Calculations on the reaction NH3* → NH2* + H* on Mo(110) precovered with 4.5 N(CH3)2 per nm² (1.12 nm² cell) with harmonic transition-state theory on RPBE//rev-vdW-DF2 (remark: the layer rearranges into a higher form than its reference, and a lower one may exist; the barrier may be too high, as the path starts above the reactants' lowest state) yield a log10 of the backward rate constant in s⁻¹ (300 °C, per site at unit coverages) of -1.3. With harmonic transition-state theory on RPBE//rev-vdW-DF2, we obtain for I loss from SiClI2* to give SiClI* and I* on Si-terminated C49-TiSi2(021) (a axis shortest, b axis longest) (remark: the barrier may be far too high, as the path may not begin at the reactant's lowest pose) a log10 of the backward rate constant in s⁻¹ (300 °C, per site at unit coverages) of 3.2. Calculations on the reaction SiH2I2* → SiH2I* + I* on Si-terminated tetragonal MoSi2(112) precovered with 12.1 O per nm² (1.24 nm² cell) with harmonic transition-state theory on RPBE//rev-vdW-DF2 (remark: the surface itself rearranges; the layer has a lower arrangement that the search missed; the barrier may be too high, as the path starts above the reactants' lowest state; the layer rearranges into a higher form than its reference, and a lower one may exist; may include a further rebuilding of the surface) yield a log10 of the backward rate constant in s⁻¹ (300 °C, per site at unit coverages) of -18.5.